First-principles data

crystal & space group & case & method & remark & result & expt. \\
\hline
SnBi2Se2Te2 & R3m & -1.6% biaxial strain in the (0001) plane & rVV10 & - & relative change in the (0001) interplanar spacing 1.906 % & - \\
ZnTiO3 & Cmc21 & - & r2SCAN meta-GGA & - & computed smallest direct gap 2.871 eV & ZnTiO3 (R-3): band gap = 3.1 eV \\
LaBi2O4Br & P4/mmm & - & HSE06 hybrid DFT & - & computed band gap 2.09 eV & - \\
TaHfMo2P4 & Pmm2 & - & mBEEF & - & V/N 15.2 Å3/atom & - \\
Ar & P63/mmc & at 3 GPa & optB86b-vdW & - & V/N 27.0 Å3/atom & - \\
tetragonal Cu2HgI4 & - & +1.5% uniaxial strain along [001] & r2SCAN meta-GGA & - & lowest zone-center optical phonon frequency (negative if imaginary) 36.49 1/cm & - \\
Pb6HfO8 & Fm-3m & - & DFT (PBEsol) & - & GH 44.05 GPa; Young's modulus (Voigt–Reuss–Hill average) 114.5 GPa; C11 166.3 GPa; C12 60.06 GPa; C44 38.88 GPa; isotropic Poisson ratio (VRH) 0.300 & - \\
NaSnS2 & R-3m & - & DFT-LDA & - & computed band gap 0.00 eV & - \\
Cd5Zn3Se4Te4 & R3m & - & HSE06 hybrid DFT & - & computed band gap 0.87 eV & - \\
B5N4P & I-4 & - & LAK & doubtful & electron effective mass m* 0.38 m₀ & - \\
Ti2PtAl3 & R-3m & - & r2SCAN meta-GGA & without LO-TO splitting & highest phonon wavenumber at q = 0 (without LO–TO splitting) 545 1/cm & - \\
CaAl2Sb2 & R-3m & - & HSE06 hybrid DFT & - & computed band gap 0.32 eV & - \\